Simulation summary

Compound & Space group & Functional & Energy separation ΔE to the next valence band [eV] \\
\hline
Cl$_6$Na$_2$RbSb & #146 & r2SCAN+rVV10 & 1.02 \\
silver aluminate (AgAlO$_2$) & #122 & r2SCAN meta-GGA & 0.08 \\
AgCl$_6$NaSr$_2$ & #146 & r2SCAN+rVV10 & 0.00 \\
RbPtPaS3 & Cmcm & r2SCAN+rVV10 & 0.00 \\
MgO$_9$Zr$_4$ & #12 & r2SCAN meta-GGA & 0.13 \\
AlCdCsF$_6$ & #74 & r2SCAN meta-GGA & 0.36 \\
Ba4OCl6 & P63mc & r2SCAN+rVV10 & 0.00 \\
cubic double perovskite GaO$_6$SbSr$_2$ & - & r2SCAN meta-GGA & 0.00 \\